Calculated properties

MoSn2O6 (#136) was studied in LDA (remark: doubtful: it includes the strain energy of another functional's geometry), where its heat of formation equals -1.94 eV atom⁻¹.
Ag2CdSnS2Se2 (Fmm2) was studied in vdW-DF2 (remark: doubtful: it includes the strain energy of another functional's geometry), where its heat of formation equals -0.35 eV atom⁻¹.